Calculated properties

With rVV10, we obtain for CoMg₂In₂ (P4/mmm) (remark: doubtful: the cell and its end members may not have kept one structure) an alloy formation enthalpy from the Pm3̄m parent compounds CoIn₄ and CoMg₄ of -32.94 meV atom⁻¹.